Calculated properties

PBEsol gives Al:HfO2 (polar Pca2_1, 12.5% cation substitution, adjacent cation planes ⊥ a filled in sequence, compensating vacancies on 3.12% of O sites) (Hf28Al4O62 supercell, zero stress) (remark: not checked against measurements; uncertain, as one strain is very soft) a K_VRH of 171 GPa and a Hill-averaged shear modulus of 83 GPa.
HSE06 gives orthorhombic Pca2_1 HfO2 doped with Sn on 3.12% of the cation sites, with uncompensated vacancies on 3.12% of the O sites (0 GPa, Hf31SnO62 quasirandom supercell, single configuration) (remark: not checked against measurements) a K_VRH of 205 GPa and a Hill-averaged shear modulus of 109 GPa.
LDA predicts that polar orthorhombic (Pca21) Hf0.5Zr0.5O2 with La on 3.12% of the cation sites and Ta on 3.12% of the cation sites (stress-free, one quasi-random Hf15Zr15LaTaO64 cell) (remark: not checked against measurements) has a K_VRH of 225 GPa and a Hill-averaged shear modulus of 111 GPa.
PBEsol gives HfO2:(La,F) in the polar Pca2₁ phase, 6.25% cation-site La and 3.12% anion-site F (0 GPa, Hf30La2O62F2 quasirandom supercell, single configuration) (remark: not checked against measurements) a K_VRH of 208 GPa and a Hill-averaged shear modulus of 101 GPa.
LDA predicts that Ce-doped Pca21 HfO2, 12.5% of cation sites, with (010)-layered dopants occupying adjacent cation planes in sequence (Hf28Ce4O64 supercell, zero stress) (remark: not checked against measurements) has a K_VRH of 234 GPa and a Hill-averaged shear modulus of 108 GPa.
PBEsol gives Hf0.5Zr0.5O2 in the polar orthorhombic Pca2_1 structure with Al replacing 12.5% and Ti replacing 6.25% of the cations, charge-balanced by vacancies on 3.12% of the O sites (0 GPa, Hf13Zr13Al4Ti2O62 quasirandom supercell, single configuration) (remark: not checked against measurements; a more distorted form of the stress-free polar phase is lower; uncertain, as one strain is very soft) a K_VRH of 150 GPa and a Hill-averaged shear modulus of 69 GPa.
PBEsol gives orthorhombic Pca2_1 Hf0.5Zr0.5O2 doped with Ge on 3.12% of the cation sites, with uncompensated vacancies on 3.12% of the O sites (0 GPa, Zr16Hf15GeO62 quasirandom supercell, single configuration) (remark: not checked against measurements) a K_VRH of 195 GPa and a Hill-averaged shear modulus of 98 GPa.
LDA predicts that Pca2₁ HfO2 with Al on 3.12% and Nb on 3.12% of the cation sites (0 GPa, Hf30AlNbO64 quasirandom supercell, single configuration) (remark: not checked against measurements) has a K_VRH of 230 GPa and a Hill-averaged shear modulus of 116 GPa.
r²SCAN+rVV10 predicts that tetragonal (P42/nmc) HfO2 with La on 6.25% of the cation sites, Al on 6.25% of the cation sites and compensating vacancies on 3.12% of the O sites (stress-free, one quasi-random Hf28La2Al2O62 cell) (remark: not checked against measurements; the tetragonal cell is distorted, and is tetragonal only on average) has a K_VRH of 208 GPa and a Hill-averaged shear modulus of 78 GPa.
r²SCAN+rVV10 gives tetragonal (P42/nmc) HfO2 with Gd on 3.12% of the cation sites, Sc on 3.12% of the cation sites and compensating vacancies on 1.56% of the O sites (stress-free, one quasi-random Hf30GdScO63 cell) (remark: not checked against measurements; the tetragonal cell is distorted, and is tetragonal only on average) a K_VRH of 176 GPa and a Hill-averaged shear modulus of 60 GPa.
r²SCAN+rVV10 predicts that monoclinic (P21/c) Hf0.5Zr0.5O2 with Co on 3.12% of the cation sites and compensating vacancies on 1.56% of the O sites (stress-free, one quasi-random Zr16Hf15CoO63 cell) (remark: not checked against measurements) has a K_VRH of 186 GPa and a Hill-averaged shear modulus of 94 GPa.
r²SCAN+rVV10 gives lanthanum-doped monoclinic HfO2, S.G. P21/c, 6.25% cation-site doping, O-site vacancies 1.56% compensating and 1.56% uncompensated (0 GPa, Hf30La2O62 quasirandom supercell, single configuration) (remark: not checked against measurements) a K_VRH of 173 GPa and a Hill-averaged shear modulus of 95 GPa.
r²SCAN+rVV10 predicts that the tetragonal polymorph of ZrO2 (P42/nmc) with 12.5% of its cations replaced by Si so that one cation plane normal to the polar phase's a axis is filled before the adjacent one is started (Zr28Si4O64 supercell, zero stress) (remark: not checked against measurements; the tetragonal cell is distorted, and is tetragonal only on average) has a K_VRH of 186 GPa and a Hill-averaged shear modulus of 73 GPa.
r²SCAN+rVV10 gives titanium-doped Hf0.5Zr0.5O2 in the polar Pca2_1 phase, Ti on 25% of cation sites (0 GPa, Hf12Zr12Ti8O64 quasirandom supercell, single configuration) (remark: not checked against measurements) a K_VRH of 137 GPa and a Hill-averaged shear modulus of 93 GPa.
r²SCAN+rVV10 predicts that HfO2 in the polar orthorhombic Pca2_1 structure with La replacing 3.12% and Gd replacing 3.12% of the cations, charge-balanced by vacancies on 1.56% of the O sites (0 GPa, Hf30LaGdO63 quasirandom supercell, single configuration) (remark: not checked against measurements) has a K_VRH of 212 GPa and a Hill-averaged shear modulus of 111 GPa.
LDA predicts that Pca2₁ HfO2 with Y on 12.5% and Ta on 12.5% of the cation sites (0 GPa, Hf24Y4Ta4O64 quasirandom supercell, single configuration) (remark: not checked against measurements) has a K_VRH of 226 GPa and a Hill-averaged shear modulus of 113 GPa.
r²SCAN predicts that polar orthorhombic Hf0.5Zr0.5O2 (space group 29) with cation-site Eu at 18.8% and compensating O vacancies on 4.69% of the O sublattice (0 GPa, Hf13Zr13Eu6O61 quasirandom supercell, single configuration) (remark: not checked against measurements; the polar phase is strongly distorted; a more distorted form of the stress-free polar phase is lower) has a K_VRH of 193 GPa and a Hill-averaged shear modulus of 81 GPa.
HSE06 gives Pca2₁ Hf0.5Zr0.5O2 with Y on 12.5% and Nb on 12.5% of the cation sites (0 GPa, Hf12Zr12Y4Nb4O64 quasirandom supercell, single configuration) (remark: not checked against measurements) a K_VRH of 171 GPa and a Hill-averaged shear modulus of 98 GPa.
r²SCAN gives Pca2₁ ZrO2 with Zn on 3.12% and Mo on 3.12% of the cation sites (0 GPa, Zr30ZnMoO64 quasirandom supercell, single configuration) (remark: not checked against measurements) a K_VRH of 165 GPa and a Hill-averaged shear modulus of 95 GPa.
r²SCAN+rVV10 gives tetragonal (P42/nmc) HfO2 with Mg on 6.25% of the cation sites and Ta on 12.5% of the cation sites (stress-free, one quasi-random Hf26Ta4Mg2O64 cell) (remark: not checked against measurements; the tetragonal cell is distorted, and is tetragonal only on average) a K_VRH of 208 GPa and a Hill-averaged shear modulus of 63 GPa.
LDA predicts that polar orthorhombic Hf0.5Zr0.5O2 (space group 29) with cation-site Zn at 9.38% and compensating O vacancies on 4.69% of the O sublattice (0 GPa, Zr15Hf14Zn3O61 quasirandom supercell, single configuration) (remark: not checked against measurements) has a K_VRH of 199 GPa and a Hill-averaged shear modulus of 82 GPa.
HSE06 gives Pca2₁ ZrO2 with Ga on 3.12% and Nb on 3.12% of the cation sites (0 GPa, Zr30GaNbO64 quasirandom supercell, single configuration) (remark: not checked against measurements) a K_VRH of 193 GPa and a Hill-averaged shear modulus of 102 GPa.
HSE06 predicts that polar orthorhombic Hf0.5Zr0.5O2 (space group 29) with cation-site Sc at 18.8% and compensating O vacancies on 4.69% of the O sublattice (0 GPa, Hf13Zr13Sc6O61 quasirandom supercell, single configuration) (remark: not checked against measurements; the polar phase is strongly distorted; a more distorted form of the stress-free polar phase is lower; uncertain, as one strain is very soft) has a K_VRH of 175 GPa and a Hill-averaged shear modulus of 74 GPa.
LDA predicts that HfO2:(Ta,N) in the polar Pca2₁ phase, 6.25% cation-site Ta and 3.12% anion-site N (0 GPa, Hf30Ta2O62N2 quasirandom supercell, single configuration) (remark: not checked against measurements) has a K_VRH of 241 GPa and a Hill-averaged shear modulus of 121 GPa.
PBEsol gives ZrO2 in the polar orthorhombic Pca2_1 structure with Gd replacing 6.25% and Si replacing 3.12% of the cations, charge-balanced by vacancies on 1.56% of the O sites (0 GPa, Zr29Gd2SiO63 quasirandom supercell, single configuration) (remark: not checked against measurements) a K_VRH of 193 GPa and a Hill-averaged shear modulus of 83 GPa.
r²SCAN+rVV10 predicts that polar orthorhombic HfO2 (space group 29) with cation-site Dy at 6.25% and compensating O vacancies on 1.56% of the O sublattice (0 GPa, Hf30Dy2O63 quasirandom supercell, single configuration) (remark: not checked against measurements) has a K_VRH of 219 GPa and a Hill-averaged shear modulus of 110 GPa.
PBEsol gives Pca2₁ HfO2 with Sc on 12.5% and Nb on 12.5% of the cation sites (0 GPa, Hf24Sc4Nb4O64 quasirandom supercell, single configuration) (remark: not checked against measurements) a K_VRH of 205 GPa and a Hill-averaged shear modulus of 108 GPa.
HSE06 predicts that polar orthorhombic (Pca21) HfO2 with La on 12.5% of the cation sites and compensating vacancies on 3.12% of the O sites, with the dopants clustered on neighbouring sites (stress-free, Hf28La4O62 cell) (remark: not checked against measurements; the polar phase is strongly distorted; uncertain, as one strain is very soft) has a K_VRH of 201 GPa and a Hill-averaged shear modulus of 87 GPa.
r²SCAN predicts that HfO2 in the polar orthorhombic Pca2_1 structure with La replacing 6.25% and Sc replacing 6.25% of the cations, charge-balanced by vacancies on 3.12% of the O sites (0 GPa, Hf28La2Sc2O62 quasirandom supercell, single configuration) (remark: not checked against measurements) has a K_VRH of 193 GPa and a Hill-averaged shear modulus of 99 GPa.
r²SCAN+rVV10 gives t-HfO2 (space group P42/nmc) co-doped with 6.25% Al and 6.25% Sc on cation sites plus 3.12% compensating V_O per O site (0 GPa, Hf28Al2Sc2O62 quasirandom supercell, single configuration) (remark: not checked against measurements; the tetragonal cell is distorted, and is tetragonal only on average) a K_VRH of 190 GPa and a Hill-averaged shear modulus of 78 GPa.
r²SCAN+rVV10 gives tetragonal (P42/nmc) ZrO2 with Ga on 3.12% of the cation sites and F on 1.56% of the anion sites (stress-free, one quasi-random Zr31GaO63F cell) (remark: not checked against measurements) a K_VRH of 186 GPa and a Hill-averaged shear modulus of 68 GPa.
r²SCAN predicts that HfO2:(Gd,F) in the polar Pca2₁ phase, 6.25% cation-site Gd and 3.12% anion-site F (0 GPa, Hf30Gd2O62F2 quasirandom supercell, single configuration) (remark: not checked against measurements) has a K_VRH of 213 GPa and a Hill-averaged shear modulus of 110 GPa.